First-principles data

Compound & Space group & System & Theory & Calculated bandgap energy [eV] \\
\hline
tetragonal ordered ScW0.5Mo0.5 & P4mm & - & r²SCAN & 0.00 \\
trigonal GaSnIO6 & P312 & - & sX-LDA & 1.68 \\
orthorhombic CaPbHf2O6 (calcium lead hafnium oxide) & Imm2 & - & DD-PBE0+SOC & 4.43 \\
Ba2AuO2F & R-3m & - & HSE06 & 3.50 \\
monoclinic NbWTe4 (niobium tungsten telluride) & Cm & - & HSE06 & 0.00 \\
tetragonal MgHgZn2Te4 (magnesium mercury zinc telluride) & I-42m & - & HSE06 & 1.79 \\
orthorhombic intermetallic Mo2RuCu & Cmmm & using the Ta2RuCu cell parameters & HSE06 & 0.00 \\
orthorhombic CaIr2B2 (calcium iridium boride) & Fddd & - & HSE06 & 0.00 \\
tetragonal Li2BeSnSe4 (lithium beryllium tin selenide) & I-4 & - & rMGGAC & 2.79 \\
tetragonal K2Ba2BiSb (potassium barium bismuth antimonide) & P-4m2 & under biaxial strain of -1.5% in the (100) plane & HSE06 & 1.47 \\
CaThI2Br4 & C2 & - & HSE06+D3(BJ) & 4.05 \\
orthorhombic PbGe (lead germanide) & Imm2 & - & HSEsol & 0.00 \\